DFT results

amorphous HfO2 on an amorphous InGaZn4O7 substrate, In atom (bonded to 1 H at 1.80 Å and 4 O at 2.11 to 2.17 Å; bonded to the added H; 1.8 Å into the amorphous InGaZn4O7 from the interface) at an O vacancy with added 2 H (charge +2; 1.4 Å into the amorphous InGaZn4O7 from the interface) in a stack | PBEsol ΔSCF on HSE06 geometries (remark: atoms' shifts narrowly missed their lab check; one small model of the interface; includes a wider rearrangement of the stack; atoms move off their sites) | In 3d binding energy shift relative to the average inside the defect-free amorphous InGaZn4O7 -0.19 eV | indium 3d chemical shift excluding final-state screening, referred to the average photoemission line inside the amorphous InGaZn4O7 film without the defect -0.08 eV | In 3d CLS, screening part (ref. mean line inside defect-free a-InGaZn4O7) -0.11 eV